elementary step MoO2I2* → MoO2I* + I* on C-covered Mo(110) with 8.9 preadsorbed C atoms per nm², lateral cell area: 1.12 nm² | r²SCAN+rVV10//rev-vdW-DF2 (remark: the same calculation in rev-vdW-DF2 missed its lab check on clean surfaces' barriers; the layer has a lower arrangement that the search missed; the surface itself rearranges; the layer rearranges into a higher form than its reference, and a lower one may exist; may include a further rebuilding of the surface; the top lies below the separated reactants or products) | transition-state energy referenced to the vapor-phase reactant -6.87 eV
reaction Ru(EtCp)(dmpd)* → Ru(EtCp)* + dmpd* on Ru(0001) precovered with 1.3 dmpd per nm², 1.59 nm² cell, dmpd: 2,4-dimethylpentadienyl | RPBE//rev-vdW-DF2 (remark: any barrier to entering the layer is left out; only an estimate, as no saddle converged) | transition-state energy referenced to the vapor-phase reactant 3.06 eV